Computed values

WTeSe [P-6m2] | r2SCAN+rVV10 | conduction-band effective mass 0.47 m₀